First-principles data

At the PBEsol level, Ba2RuCdO6 (Fm-3m) (remark: without LO-TO splitting) shows a top zone-centre optical mode of 749 cm⁻¹.